Computed values

Formula; Functional; Separation between the metal and substrate slabs [Å]
CuZn(110) on Y2SiO5(−111) (X2 oxyorthosilicate structure); r2SCAN+rVV10; 2.04
Ag(111) on SnO2(110) (rutile structure); r2SCAN+rVV10; 1.83
LaAlO3(11−20) (rhombohedral perovskite structure) covered by CuAu(101); r2SCAN+rVV10; 2.15
WO3(−101) (monoclinic tungsten trioxide structure) covered by Ag(001); r2SCAN+rVV10; 1.78
Hf(0001) on HfO2(101) (tetragonal zirconia structure); r2SCAN+rVV10; 1.19
SrO-ended SrTiO3(001) (cubic perovskite structure) covered by Pd(001); r2SCAN+rVV10; 2.38
Sc2O3(110) (bixbyite structure) covered by Co(0001); r2SCAN+rVV10; 1.80
PbWO4(101) (scheelite structure) covered by Pd(111); r2SCAN+rVV10; 2.14
NaCl(110) (rock salt structure) covered by Co(0001); r2SCAN+rVV10; 2.43
MgF2(100) (rutile structure) covered by Al(111); r2SCAN+rVV10; 2.54
ZnO(11−20) (wurtzite structure) covered by Ir(001); r2SCAN+rVV10; 1.97
TiO2(101) (rutile structure) covered by Ir(001); r2SCAN+rVV10; 1.53
HfO2(−111) (baddeleyite structure) covered by Os(0001); r2SCAN+rVV10; 1.59
CaO(001) (rock salt structure) covered by Cr(110); r2SCAN+rVV10; 2.59
Sr-ended SrHfO3(010) (orthorhombic perovskite structure) covered by Sn(100); r2SCAN+rVV10; 2.76
ZnO(10−10) (wurtzite structure) covered by Ru(0001); r2SCAN+rVV10; 2.04